Computed values

Task: estimate the rev-vdW-DF2 result for Ir(EtCp) adsorbed on Ir(111).
Answer: shortest Ir_ads–Ir_surf distance 2.53 Å, r_max(C–C), adsorbate-internal bonds 1.53 Å and longest Ir–C bond in the adsorbed species 2.25 Å